Calculated properties

With r2SCAN+D3(BJ), we obtain for In5AlAsNSb4 (space group Pm) (remark: doubtful: it includes the strain energy of another functional's geometry) a mixing energy relative to In5AlAs2Sb4 and In5AlN2Sb4 in the Pm structure of 19.89 meV/atom.